{"formula": "ZnN₂O₆", "sg": "Pa-3", "case": "-1.5% [111] uniaxial strain", "xc": "DFT-PBEsol", "lattice constant a [angstrom]": 7.469, "crystal density [g/cm3]": 3.020, "mean NN distance [angstrom]": 1.349, "shortest N nearest-neighbour distance [angstrom]": 1.254, "longest N–neighbour distance in the first coordination sphere [angstrom]": 1.255, "mean ε_trans [%]": 0.449}
{"formula": "MgCd₂HgSe₄ (magnesium cadmium mercury selenide)", "sg": "Pmm2", "xc": "DFT-PBE", "lattice constant a [angstrom]": 4.370, "b-axis length [angstrom]": 8.704, "c-axis length [angstrom]": 6.159, "crystal density [g/cm3]": 5.427, "mean NN distance [angstrom]": 2.645, "shortest Hg nearest-neighbour distance [angstrom]": 2.705}
{"formula": "Cu₂GaAlSe₄ (copper gallium aluminum selenide)", "sg": "I-4", "xc": "DFT-PBEsol", "lattice constant a [angstrom]": 5.569, "c-axis length [angstrom]": 11.05, "crystal density [g/cm3]": 5.227, "mean NN distance [angstrom]": 2.397}
{"formula": "Li₄CoCuIn₂ intermetallic", "sg": "R3m", "xc": "DFT-PBEsol", "lattice constant a [angstrom]": 4.346, "c-axis length [angstrom]": 21.50, "crystal density [g/cm3]": 5.381, "mean NN distance [angstrom]": 2.634, "shortest In nearest-neighbour distance [angstrom]": 2.604, "longest In–neighbour distance in the first coordination sphere [angstrom]": 3.132}
{"formula": "Cu3SSe2", "sg": "P3m1", "xc": "DFT-PBE", "lattice constant a [angstrom]": 3.923, "c-axis length [angstrom]": 17.30, "crystal density [g/cm3]": 5.481, "mean NN distance [angstrom]": 2.335}
{"formula": "WReS₄ (tungsten rhenium sulfide)", "sg": "Cm", "xc": "r²SCAN+D3(BJ)", "lattice constant a [angstrom]": 12.44, "b-axis length [angstrom]": 3.163, "c-axis length [angstrom]": 5.501, "crystal density [g/cm3]": 7.734, "mean NN distance [angstrom]": 2.385, "conventional unit-cell parameter β [deg]": 98.57}
{"formula": "LiNbO₂ (lithium niobium oxide)", "sg": "P6₃/mmc", "xc": "DFT-PBEsol", "lattice constant a [angstrom]": 2.891, "c-axis length [angstrom]": 10.39, "crystal density [g/cm3]": 5.821, "mean NN distance [angstrom]": 2.110, "shortest O nearest-neighbour distance [angstrom]": 2.105, "longest O–neighbour distance in the first coordination sphere [angstrom]": 2.125, "expt.": "a = 2.906, c = 10.447 Å (hexagonal, X-ray powder diffraction)"}
{"formula": "CaAl₂HfO₆ (calcium aluminum hafnium oxide)", "sg": "Imm2", "xc": "DFT-PBEsol", "lattice constant a [angstrom]": 5.209, "b-axis length [angstrom]": 7.395, "c-axis length [angstrom]": 5.129, "crystal density [g/cm3]": 6.194, "mean NN distance [angstrom]": 1.933, "shortest Hf nearest-neighbour distance [angstrom]": 2.049}
{"formula": "TiRu₃O₈ (titanium ruthenium oxide)", "sg": "C2/m", "case": "-2% [001] uniaxial strain", "xc": "DFT (r2SCAN)", "lattice constant a [angstrom]": 9.182, "b-axis length [angstrom]": 6.127, "c-axis length [angstrom]": 4.458, "crystal density [g/cm3]": 6.345, "mean NN distance [angstrom]": 1.937, "shortest O nearest-neighbour distance [angstrom]": 1.935}
{"formula": "GaInPAs", "sg": "P3m1", "case": "under an applied pressure of 2 GPa", "xc": "DFT-PBEsol", "lattice constant a [angstrom]": 4.014, "c-axis length [angstrom]": 6.689, "crystal density [g/cm3]": 5.167, "mean NN distance [angstrom]": 2.447, "shortest P nearest-neighbour distance [angstrom]": 2.419, "longest P–neighbour distance in the first coordination sphere [angstrom]": 2.523}
{"formula": "Ti₂SiGe", "sg": "Pmmm", "xc": "DFT-PBE", "lattice constant a [angstrom]": 3.662, "b-axis length [angstrom]": 3.783, "c-axis length [angstrom]": 4.464, "crystal density [g/cm3]": 5.275, "mean NN distance [angstrom]": 2.633, "shortest Ge nearest-neighbour distance [angstrom]": 2.633}
{"formula": "Ti₄InAlN₂ (titanium indium aluminum nitride)", "sg": "P-6m2", "xc": "DFT-PBEsol", "lattice constant a [angstrom]": 3.009, "c-axis length [angstrom]": 13.73, "crystal density [g/cm3]": 5.573, "mean NN distance [angstrom]": 2.274, "shortest Al nearest-neighbour distance [angstrom]": 2.818, "longest Al–neighbour distance in the first coordination sphere [angstrom]": 3.009}
{"formula": "CoPbSn₂ intermetallic", "sg": "Cmce", "xc": "DFT-PBE", "lattice constant a [angstrom]": 17.47, "b-axis length [angstrom]": 6.389, "c-axis length [angstrom]": 6.425}
{"formula": "Mn₂SeTe", "sg": "P2/m", "case": "+1.5% [001] uniaxial strain", "xc": "DFT (r2SCAN)", "lattice constant a [angstrom]": 3.980, "b-axis length [angstrom]": 3.981, "c-axis length [angstrom]": 5.719, "crystal density [g/cm3]": 5.799, "mean NN distance [angstrom]": 2.815, "shortest Se nearest-neighbour distance [angstrom]": 2.815}
{"formula": "Ga₄AlP₅ (gallium aluminum phosphide)", "sg": "Imm2", "case": "biaxially strained by -3.6% in the (001) plane", "xc": "DFT-PBE", "lattice constant a [angstrom]": 3.755, "b-axis length [angstrom]": 18.77, "c-axis length [angstrom]": 5.670, "crystal density [g/cm3]": 3.830, "mean NN distance [angstrom]": 2.350, "shortest Al nearest-neighbour distance [angstrom]": 2.350}
{"formula": "CaSrPBr", "sg": "P4/mmm", "xc": "DFT-PBEsol", "lattice constant a [angstrom]": 4.336, "c-axis length [angstrom]": 5.854, "crystal density [g/cm3]": 3.600, "mean NN distance [angstrom]": 2.927}
{"formula": "InGaAl₂N₄ (indium gallium aluminum nitride)", "sg": "Pm", "case": "biaxially strained by -2.4% in the (010) plane", "xc": "DFT-PBEsol", "lattice constant a [angstrom]": 5.127, "b-axis length [angstrom]": 3.281, "c-axis length [angstrom]": 5.481, "crystal density [g/cm3]": 5.306, "mean NN distance [angstrom]": 1.904, "shortest N nearest-neighbour distance [angstrom]": 1.844}
{"formula": "MgHg₂STe₂", "sg": "Imm2", "case": "+1% [100] uniaxial strain", "xc": "DFT-PBEsol", "lattice constant a [angstrom]": 4.511, "b-axis length [angstrom]": 4.473, "c-axis length [angstrom]": 18.16, "crystal density [g/cm3]": 6.461, "mean NN distance [angstrom]": 2.662, "shortest Hg nearest-neighbour distance [angstrom]": 2.623}
{"formula": "Cd₃HgS₂Se₂", "sg": "P3m1", "xc": "DFT (r2SCAN)", "lattice constant a [angstrom]": 4.263, "c-axis length [angstrom]": 13.89, "crystal density [g/cm3]": 5.771, "mean NN distance [angstrom]": 2.592, "shortest Se nearest-neighbour distance [angstrom]": 2.634, "longest Se–neighbour distance in the first coordination sphere [angstrom]": 2.664}
{"formula": "BaPbTi₂O₆ (barium lead titanium oxide)", "sg": "Fm-3m", "xc": "DFT-PBEsol", "lattice constant a [angstrom]": 7.900, "crystal density [g/cm3]": 7.225, "mean NN distance [angstrom]": 2.139, "shortest O nearest-neighbour distance [angstrom]": 1.975, "longest O–neighbour distance in the first coordination sphere [angstrom]": 1.975}
{"formula": "In₄P₃As", "sg": "Amm2", "xc": "DFT-PBE", "lattice constant a [angstrom]": 4.253, "b-axis length [angstrom]": 8.509, "c-axis length [angstrom]": 12.04, "crystal density [g/cm3]": 4.781, "mean NN distance [angstrom]": 2.593}
{"formula": "CoNi7Si4", "sg": "P-3m1", "case": "at 20 GPa", "xc": "DFT-PBE", "lattice constant a [angstrom]": 3.811, "c-axis length [angstrom]": 9.644, "crystal density [g/cm3]": 7.968, "mean NN distance [angstrom]": 2.272, "shortest Co nearest-neighbour distance [angstrom]": 2.414, "longest Co–neighbour distance in the first coordination sphere [angstrom]": 2.542}
{"formula": "HfWO₅ (hafnium tungsten oxide)", "sg": "I4mm", "case": "under an applied pressure of 9 GPa", "xc": "DFT-PBE", "lattice constant a [angstrom]": 5.302, "c-axis length [angstrom]": 9.069, "crystal density [g/cm3]": 5.762, "mean NN distance [angstrom]": 1.846, "shortest Hf nearest-neighbour distance [angstrom]": 1.930, "longest Hf–neighbour distance in the first coordination sphere [angstrom]": 1.985}
{"formula": "ZnMgSSe", "sg": "P3m1", "xc": "DFT-PBEsol", "lattice constant a [angstrom]": 4.002, "c-axis length [angstrom]": 6.499, "crystal density [g/cm3]": 3.697, "mean NN distance [angstrom]": 2.384, "shortest Se nearest-neighbour distance [angstrom]": 2.454, "longest Se–neighbour distance in the first coordination sphere [angstrom]": 2.590}